interstitial F at the Si-terminated NiSi2(111)/Si-terminated 3C-SiC(111) coincidence interface, one solute per 1.13 nm² of interface, lattice-matched at 9:13 surface cells with a 13.9° twist, mismatch strain of 2.9% and 2.9% taken up by SiC | r²SCAN (remark: not checked against measurements; an idealized interface, with no sites tried inside the SiC; the conductor would break within itself first) | E_seg,FS (interstitial site in bulk NiSi2, solute on the NiSi2 fracture surface, negative if favourable) -4.19 eV
H atom transfer from adsorbed AlH(CH3)2Cl to the Al-terminated Al3Ta(110) surface, leaving Al(CH3)2Cl* | RPBE//rev-vdW-DF2 | intrinsic activation energy of the surface step, from the adsorbed reactant 0.72 eV
wurtzite AlN (P63mc, No. 186), Ge_Al–Ca_Al pair, charge -1, spin 1/2, about C1 symmetry, nucleus: Al with 4 N at 1.88 to 1.90 Å, 5.15 Å from the atom with the most spin | PBEsol on HSE06 geometries (remark: this charge is never the stable one; the isotropic part lacks core polarization) | ²⁷Al Fermi contact coupling A_iso 16.8 MHz | ²⁷Al dipolar hyperfine coupling b (A∥ = a_iso + 2b) 0.40 MHz
single Pd atom adsorbed at a close-packed step of Au(100) | r2SCAN+rVV10 | step attachment energy at the ascending step edge, relative to the terrace (negative if bound to the step) -0.253 eV
surface reaction Mo((CH3)3CN)2(N(CH3)2)2* -> Mo((CH3)3CN)2(CH3NCH2)(N(CH3)2)* + H* on CH3/Mo(321) at 5.4 CH3 per nm², periodic surface cell of 1.67 square nanometres | harmonic transition-state theory on optB88-vdW//rev-vdW-DF2 (remark: the same calculation in rev-vdW-DF2 missed its lab check on clean surfaces' barriers; the layer rearranges into a higher form than its reference, and a lower one may exist; an adsorbed state may be short-lived; the barrier may be far too high, as the path may not begin at the reactant's lowest pose; the search may have missed a lower arrangement of the layer; may be too fast, as any rise to the separated fragments isn't counted) | log10 of the rate constant of the forward reaction in s⁻¹ at 200 °C -0.3 | log10 of the rate constant of the forward reaction in s⁻¹ at 300 °C 1.9 | log10 of the rate constant of the forward reaction in s⁻¹ at 400 °C 3.5
4H-SiC, F_i–Si_C pair, at a hexagonal (h) C lattice site, total spin moment 1 μB in the 0 charge state and 0 μB in the -1 charge state | r2SCAN + one-dimensional multiphonon theory with HSE06 coupling (remark: one charge is never the lowest (negative U); from an extrapolated curve; other routes probably dominate; near or past the s-wave limit, so it only shows fast capture; such values missed their lab check badly, and real capture can be far faster) | hole trapping cross-section at 300 K, direct multiphonon mechanism, trap charge -1 before capture 6.5e-14 cm²
Zn4SeS3 (P-43m, No. 215), H_Se, chemically ordered alloy | r2SCAN with HSE06 band edges (remark: this method missed its lab check on levels) | ZPL (h⁺ capture at q = -1) 1.87 eV | lattice relaxation energy for hole capture by the -1 charge state 0.67 eV | average phonon energy for hole capture in charge state -1 35 meV | lower-bound estimate of the Huang–Rhys parameter S for hole trapping in charge state -1 19.0 | classical hole capture barrier (q = -1) 0.54 eV | emission FWHM at 300 K for hole capture in charge state -1 0.47 eV
bilayer MgBr2 in antiparallel alignment as it slides from the AbC AcB to the AbC BaC configuration, anion positions in capital letters, lowest atomic plane first | LDA (remark: not checked against measurements) | lattice constant (fixed at the monolayer value) 3.756 Å | change in the electrostatic potential offset (upper vacuum plateau minus lower) -0.6 mV | switchable vertical polarization in 2D (half the absolute difference in areal dipole density between the two states) 0.003 pC/m | E_barrier for interlayer sliding 10.23 meV per unit cell | barrier height per unit area along the sliding path 0.838 meV Å⁻² | interlayer shear strength 198 MPa
diamond-cubic Ge (Fd-3m), vacancy of Ge next to interstitial H, at the measured lattice, charge -2, spin 1/2, about Cs symmetry, nucleus: Ge with 4 Ge at 2.45 to 2.46 Å, 4.27 Å from the atom with the most spin, mean of 2 alike | r2SCAN on HSE06 geometries (remark: probably depends on the cell's size; sensitive to the k-mesh; the isotropic part lacks core polarization) | isotropic ⁷³Ge hyperfine constant -4.46 MHz | anisotropic ⁷³Ge hyperfine coupling constant b (A∥ = a + 2b) -1.23 MHz
InGaZnO4 in a low-density amorphous state at 4.75 g/cm³, H on metal at an O vacancy holding one H (charge -1; with two electrons trapped on metals) | HSE06 on r2SCAN geometries (remark: such values missed their lab check, which had only other elements; a learned potential made the glass; most sites may ionize in a larger cell; some sites aren't minima in HSE06; some sites include a lasting rearrangement of the glass; most sites are probably less stable than at charge +1) | avg. absolute ²H QCC (C_Q, 26 sites) 0.071 MHz | ²H C_Q magnitude (min. of 26 sites) 0.047 MHz | ²H nuclear quadrupole coupling constant C_Q (absolute value, maximum over 26 sites) 0.101 MHz | ²H NQCC (C_Q) magnitude scatter (1σ, N = 26 sites) 0.013 MHz | ²H quadrupole coupling constant magnitude C_Q averaged over the 6 sites where the ²H bonds to 1 Ga 0.074 MHz
non-crystalline In–Ga–Zn oxide with [In]:[Ga]:[Zn] = 3:1:1, In atom (bonded to 5 O; to 6 O without the defect; 2.17 Å from the defect) at an O vacancy (charge +2; the missing O was bonded to 2 In and 2 Zn; nearest metals In at 2.0 Å, In at 2.2 Å, Zn at 2.6 Å, Zn at 2.9 Å and Zn at 3.1 Å) | r²SCAN (remark: not checked against measurements; a learned potential made the glass; includes a lasting rearrangement of the glass; without the cell's charged background, about 0.2 eV higher per unit of positive charge; with the core hole its sign may differ) | In 1s binding energy shift in the initial-state approximation, relative to the In mean in the pristine film -0.10 eV | initial-state ΔBE(In 1s) vs. the same atom without the defect 0.40 eV
the aqueous cleavage of the B-O bond of B(OH)2-OSi(OH)3 (a cluster model of borosilicate glass) by F⁻, 1 further explicit water, etchant at 1 mol/L, an alternative to the lowest path found, associative path | r2SCAN-D4/SMD//B3LYP-D4 (remark: this method missed its lab check; with so few waters the barrier may be far off) | Gibbs free energy barrier at 25 °C (largest rise from the reactants or any preceding minimum) 82.2 kJ mol⁻¹
amorphous In-Ga oxide (In:Ga = 1:1), O atom (bonded to 2 In and 1 Ga; 2.52 Å from the defect) at an O vacancy holding one H (charge -1; as H on metal; the missing O was bonded to 3 In and 1 Ga; nearest metals Ga at 1.9 Å, In at 2.4 Å, In at 2.6 Å, In at 2.7 Å and In at 3.1 Å) | HSE06 on r2SCAN geometries (remark: such values missed their lab check; a learned potential made the glass; it may ionize in a larger cell; metals trap two of the electrons, and in HSE06 such forms are almost never as stable as charge +1; includes a lasting rearrangement of the glass) | ¹⁷O C_Q 4.47 MHz
ML ZrSe2/ML Al2Se3 vdW heterostructure (Al2Se3 in the polar α-In2Se3 phase), 1×1 ZrSe2 on the tetrahedral side of a 1×1 polar layer strained to match, P toward ZrSe2 | HSE06 on r2SCAN+rVV10 geometries (remark: not checked against measurements) | VB maximum at 0.25 of the Γ-to-M segment (upper vacuum level set to zero) -5.339 eV | share of the VBM partial charge density in layer 1 from the bottom 100 % | share of the VBM partial charge density in layer 2 from the bottom 0.00 % | conduction band edge at M with respect to the vacuum level above the slab -5.009 eV | share of the CBM partial charge density in layer 1 from the bottom 1 % | share of the CBM partial charge density in layer 2 from the bottom 99 %
Pr-doped polar orthorhombic Hf0.5Zr0.5O2 (Pca2₁) with Pr on 6.25% of cation sites and charge-compensating vacancies on 1.56% of O sites, σ = 0, single SQS configuration, Hf15Zr15Pr2O63 | HSE06 (remark: not checked against measurements; 4f levels left out) | calculated Eg (counting any defect levels) 4.98 eV
initially bare tetragonal SrTiO3(001), TiO2-ended, after adsorbing 0.8 HBr per nm², 1.21 nm² cell | rev-vdW-DF2//r2SCAN+rVV10 | shift of the vacuum level from the unmodified surface, relative to the potential deep in the slab 0.60 eV
β-Si3N4, Ge_Si–B_Si pair, charge 0, spin 1/2, about Cs symmetry, nucleus: B with 4 N at 1.58 to 1.69 Å, part of the defect, 1.69 Å from the atom with the most spin | HSE06 (remark: in a test radical the isotropic part was over 25% off the all-electron value) | isotropic ¹¹B hyperfine coupling constant -14.8 MHz | ¹¹B anisotropic hyperfine constant b (A∥ = a + 2b) 1.80 MHz
gallium zinc oxide (amorphous, 5 Ga per 1 Zn), O atom (neighbours Ga at 1.82 Å (which has 4 O), Zn at 1.95 Å (4 O), Zn at 2.01 Å (4 O)), sample 1, generated by quenching, no defect introduced, smeared by 1 eV, energy axis anchored to the peak position measured for ZnO | r2SCAN with a full core hole (remark: not checked against measurements; a learned potential made the glass) | O K-edge absorption intensity at the top of peak 1 of 3 (as a cross section) 1.07 Mb | oxygen K-edge photoabsorption cross section at peak 2 of 3 0.67 Mb | O K-edge absorption cross section at the 3rd of 3 peaks 0.44 Mb
(1-100) GaN capped with SiO2, N vacancy (charge +1; 4.4 Å into the GaN from the interface; nearest its centre are Ga at 1.9 Å, Ga at 2.0 Å and Ga at 2.0 Å) in a stack | PBEsol on HSE06 geometries (remark: atoms' shifts narrowly missed their lab check; one small model of the interface) | defect-induced Ga 2p BE shift in the initial-state approximation (one atom, 1.9 Å from the defect center) 0.97 eV | defect-induced initial-state Ga 2p binding-energy shift averaged over 3 atoms 2.0 Å from the defect center 1.00 eV | defect-induced initial-state N 1s binding-energy shift averaged over 3 atoms 3.1 Å from the defect center 0.56 eV | average initial-state N 1s BE shift due to the defect for the 7 atoms in the lower-valued of 2 groups 3.2 Å from its center 0.54 eV | initial-state contribution to the defect-induced N 1s binding-energy shift ΔEB, averaged over 2 atoms 3.2 Å from the defect center (algebraically higher of 2 distinct shifts at that distance) 0.57 eV | defect-induced Ga 2p BE shift in the initial-state approximation (one atom, 3.2 Å from the defect center) 0.39 eV
monoclinic ZrO2(010) slab contacted on both sides by TiN(001), with a surplus of 5.5 O atoms nm⁻², Ti atom (bonded to 5 N at 1.98 to 2.47 Å, 1 O at 2.02 Å and 1 F at 2.05 Å; bonded to the added F; 0.3 Å outside the electrode's outer plane) at interstitial F (2.1 Å into the monoclinic ZrO2(010) from the electrode's outer plane) in a stack | LAK ΔSCF on r2SCAN geometries (remark: atoms' shifts narrowly missed their lab check; one small model of the interface; includes a wider rearrangement of the stack) | ΔBE (Ti 2p, same atom, with defect minus without) 0.23 eV
the aqueous cleavage of the Si-C bond of SiH-CH2 at a corner of the cage Si4(CH2)6, whose other corners bear H (a cluster model of SiC) by HF2⁻, 3 further explicit waters, etchant at 1 mol/L, direct path with no adduct | ωB97M-V/SMD//B3LYP-D4 (remark: this method missed its lab check) | electronic part (gas phase) of the Gibbs activation barrier at 25 °C 58.7 kJ mol⁻¹ | solvation part of ΔG_act (continuum model, T = 25 °C) 50.5 kJ mol⁻¹ | ZPE part of the Gibbs barrier (25 °C) 0.6 kJ mol⁻¹ | thermal contribution to the activation enthalpy (excluding zero-point energy) at 25 °C 3.7 kJ mol⁻¹ | ΔG‡ − ΔH‡ at 25 °C (entropic term, −TΔS‡) 47.6 kJ mol⁻¹
fluorinated bixbyite Y2O3(111) surface (3.1 bridging F/nm²), surface Y atom (bonded to 5 O, and to F of the adsorbate; 1.5 Å below the adsorbate-free surface's top heavy atom) beside reacted hexafluoroacetylacetone (enol) (split into C5HF6O2 (on Y) and H (on O)), adsorbed at an areal density of 0.52/nm² | HSE06 ΔSCF on r2SCAN+rVV10 geometries (remark: its lab check passed, but had no case like this; other products may be lower; less sure for a transition metal in a compound) | Y 3d5/2 BE shift from the substrate signal 0.44 eV
Si-Br hydrolysis of Si(SiH3)3-Br by H2O (halogen-etched Si cluster model, aqueous), no added explicit waters, c(etchant) = 1 mol dm⁻³, adduct-free direct pathway | DLPNO-CCSD(T)/CBS//B3LYP-D4 plus ωB97M-V/SMD solvation (remark: this method missed its lab check; rough, as its top isn't a saddle) | Gibbs free energy barrier at 25 °C (largest rise from the reactants or any preceding minimum) 117.4 kJ mol⁻¹ | log₁₀(k_TST/s⁻¹) per bond (pure H₂O, 25 °C) -7.8
tantalum nitride (TaN) (Fm-3m, No. 225), free-standing [110] nanowire (d = 0.42 nm), longitudinal transport at 300 K, one 4-atom Ta2N2 unit per period | r²SCAN (remark: not checked against measurements; magnetic here, unlike the bulk, perhaps spuriously; another spin state competes; another spin state is nearly tied, and may conduct very differently) | ballistic conductance Gb 2.00 G₀ | specific ballistic conductance Gb/A 1.13 ×10¹⁵ S/m² | specific ballistic conductance (G/A) divided by its bulk value 0.686 | electrical conductivity normalized to the bulk value for the same constant relaxation time 0.519 | G↑/(G↑ + G↓) in the ballistic limit (↑ = majority spin) 75 %